Computed values

Formula	Space group	Case	experimental value	Theory	Remark	Result
zinc-blende InP	F-43m	-2.4% uniaxial strain along [111]	unstrained InP (zincblende, F-43m): band gap = 1.34 eV (300 K, direct)	GW (G0W0 from PBE)	-	calculated Eg 1.09 eV
Br₃Cu₄I	P4̄3m	-	-	PET-OMAD-S (machine-learned potential)	-	mean atomic volume 22.9 Å3/atom
Al₃CoCu	P3m1	-	-	LAK	-	N(E) within ~0.2 eV of EF 0.250 states/eV per atom
B₂NP	I4̄2d	-	-	rVV10	doubtful: it includes the strain energy of another functional's geometry	formation energy -0.43 eV per atom